{"formula": "amorphous SiO2 film surface with an areal OH density of 4.1/nm²", "case": "bis(cyclopentadienyl)dimethylhafnium adsorbed, surface cell area 1.45 nm²", "xc": "r2SCAN+rVV10", "remark": "one patch of a glass that a learned potential made; the slab has a lower form", "shortest distance from the molecule's C to the surface's H [Å]": 2.10, "net Bader charge of the adsorbed molecule [e]": 0.06}
{"formula": "4H-silicon carbide", "case": "carbon divacancy, lowest-energy structure taken separately for each charge", "xc": "DD-r2SCAN", "remark": "not checked against measurements", "relaxation volume (charge +1, Fermi level at the valence band top) [Å³]": -2.6, "relaxation volume (charge +1, Fermi level at the conduction band bottom) [Å³]": -2.1, "slope of the formation energy with tensile biaxial strain in the (001) plane (charge +1, Fermi level at the valence band top) [meV/%]": 259, "slope of the formation energy with tensile strain under uniaxial stress along [100] (charge +1, Fermi level at the valence band top, minimum over orientations) [meV/%]": -27, "slope of the formation energy with tensile strain under uniaxial stress along [100] (charge +1, Fermi level at the valence band top, maximum over orientations) [meV/%]": 169}
{"formula": "decomposition of adsorbed SiH2N(C(CH3)(NCH3))(CH3) to adsorbed N,N'-dimethylacetamidinate and adsorbed SiH2 over Cu(111)", "case": "Me-amd: N,N'-dimethylacetamidinate", "xc": "r2SCAN+rVV10//rev-vdW-DF2", "remark": "not checked against measurements", "reaction energy (each species adsorbed separately) [eV]": 0.43}
{"formula": "beta-Si3N4", "sg": "P63/m", "case": "Ge on Si's site, charge -1, spin 1/2, about Cs symmetry, nucleus: Si with 4 N at 1.73 to 1.74 Å, 4.51 Å from the atom with the most spin", "xc": "DD-PBE0 on HSE06 geometries", "remark": "this charge is never the stable one", "net spin on the atom (in its Voronoi cell) [electrons]": 0.005}
{"formula": "amorphous InGaZnO4 quenched at 270 K/ps", "case": "In atom (bonded to 5 O; 2.84 Å from the defect) at interstitial H (charge -1; as a hydroxyl; nearest metals Zn at 2.4 Å, Zn at 2.5 Å, In at 2.7 Å, In at 2.8 Å and Ga at 3.2 Å)", "xc": "r²SCAN", "remark": "such values missed their lab check, which had only other elements; a learned potential made the glass; metals trap two of the electrons, and in HSE06 such forms are almost never as stable as charge +1", "quadrupole coupling C_Q of ¹¹⁵In [MHz]": -154, "field-gradient asymmetry η": 0.51}
{"formula": "amorphous In-Ga-Zn-O (In:Ga:Zn = 5:1:6)", "case": "In atom (bonded to 5 O; 3.25 Å from the defect) at an O vacancy (charge 0; the missing O was bonded to 2 In and 2 Zn; nearest metals Zn at 1.7 Å, In at 1.8 Å, In at 2.0 Å, Zn at 2.4 Å and Zn at 3.1 Å)", "xc": "LAK on r2SCAN geometries", "remark": "such values missed their lab check, which had only other elements; a learned potential made the glass", "quadrupole coupling C_Q of ¹¹⁵In [MHz]": -152}
{"formula": "CN adsorbed on Ru(0001)", "case": "supercell area of 1.02 nm²", "xc": "rev-vdW-DF2", "work function (1.0 per nm²) [eV]": 5.48, "mean Bader charge per adsorbate (1.0 per nm²) [e]": -0.77, "work function (2.0 per nm²) [eV]": 5.67, "mean Bader charge per adsorbate (2.0 per nm²) [e]": -0.75, "work function (3.9 per nm²) [eV]": 6.03, "mean Bader charge per adsorbate (3.9 per nm²) [e]": -0.72}
{"formula": "diamond cubic silicon", "sg": "Fd-3m", "case": "substitutional N, spin-polarized, total moment 1 μB at charge state 0 and 0 μB at charge state -1", "xc": "DD-r2SCAN", "remark": "such values missed their lab check", "emission width at 0 K (hole capture at charge -1) [eV]": 0.20}